Calculated properties

formula	system	method	vertical displacement of TiF at 120.88 fs [Å]
initially bare TiN(100), then modified (added F: 5.6 per nm²)	recoil ejection of TiF from the surface, kick along the outward normal to the group TiF as a whole, which has 5 Ti-N bonds to the surface and whose Ti lies 1.79 Å below the highest atom, 0.71 nm² cell at 0 K, one trajectory after a recoil of 8.993 eV	r2SCAN molecular dynamics	3.53